PBEsol predicts that ruthenium as a solute on the (111) face of Cu in Fm3̄m (Ru adatom at an hcp hollow site on the terrace, unreconstructed vicinal (557) surface, A-type steps, terrace width 12.4 Å, one Ru per 7.6 Å of step length) has a magnetic moment on the Ru atom of 2.1 μ_B.
PBEsol on r2SCAN geometries gives Ru migration by the vacancy mechanism in IrO2 in P42/mnm (on Ir's site, paired with a vacancy of Ir) a Ru magnetic moment in the lowest-energy configuration of 0.0 μ_B.
r2SCAN predicts that vacancy-mediated migration of Ru in Ti₅Si₃ in P6₃/mcm (substituting for Ti, as a complex with a vacant Ti site) has a Ru magnetic moment at the saddle point of 0.06 μ_B, a transition-state relaxation volume of -3.3 Å^3, a d_min(Ru-Si) at the TS of 2.49 Å and a d_min(Ru-Ti) at the TS of 2.54 Å.